First-principles data

HISS predicts that a vacancy on the O sublattice (VO) in ferroelectric orthorhombic hafnium oxide (4-coordinate O site, mean O–Hf bond length 2.18 Å, spin-only moments 0 μB (charge 0) and 1 μB (charge -1)) has a configuration coordinate displacement ΔQ for the 0/-1 transition of 2.68 amu^½ Å and a max. atomic displacement, 0/-1 of 0.15 Å.